Within PBEsol on HSE06 geometries, Si-site Ge adjacent to an interstitial H atom in β-Si3N4 (P6_3/m) (charge 0, spin 1/2, about Cs symmetry, nucleus: N with 3 Si at 1.74 Å, 3.61 Å from the atom with the most spin) (remark: this charge is never the stable one) is found to have a ¹⁴N Fermi contact hyperfine constant of 1.50 MHz, a ¹⁴N anisotropic hyperfine constant b (A∥ = a + 2b) of 0.97 MHz, a ¹⁴N nuclear quadrupole coupling constant of -2.16 MHz and an atomic spin population (Voronoi partitioning) of 0.026 electrons.